{"formula": "cobalt monosilicide", "sg": "#198", "case": "free-standing 0.62 nm thick (110) film, Si-terminated 12-layer film, both faces cut 0.58 Å above the next Co/Si layer, one-sided ordered N adsorption of 3.7 atoms/nm² on the top", "xc": "r2SCAN meta-GGA", "remark": "magnetic here, unlike the bulk, perhaps spuriously; the adsorbed layer is unstable against desorbing as molecules", "optimized spacing between layers 1 and 2, counted from the top surface [Å]": 0.559, "optimized spacing between layers 2 and 3, counted from the top surface [Å]": 0.635, "optimized spacing between layers 3 and 4, counted from the top surface [Å]": 0.110}
{"formula": "OsAl", "sg": "#221", "case": "free-standing 1.95 nm thick (100) film, 13 atomic planes, top and bottom surfaces terminated by aluminum", "xc": "r2SCAN meta-GGA", "optimized spacing between layers 1 and 2, counted from the top surface [Å]": 1.258, "optimized spacing between layers 2 and 3, counted from the top surface [Å]": 1.559, "optimized spacing between layers 3 and 4, counted from the top surface [Å]": 1.499}
{"formula": "Mo3Si", "sg": "Pm-3n", "case": "free-standing 0.74 nm thick (111) film, 11 atomic layers, both faces Si-terminated", "xc": "r2SCAN meta-GGA", "optimized spacing between layers 1 and 2, counted from the top surface [Å]": 0.610, "optimized spacing between layers 2 and 3, counted from the top surface [Å]": 0.654, "optimized spacing between layers 3 and 4, counted from the top surface [Å]": 0.619}
{"formula": "Ru2Al3", "sg": "#139", "case": "free-standing 0.71 nm thick (001) film, 5-atomic-layer slab, Al-terminated on both sides, unrelaxed spacing of 1.26 Å to the subsurface Ru layer", "xc": "r2SCAN meta-GGA", "optimized spacing between layers 1 and 2, counted from the top surface [Å]": 1.170, "optimized spacing between layers 2 and 3, counted from the top surface [Å]": 1.541, "optimized spacing between layers 3 and 4, counted from the top surface [Å]": 1.541}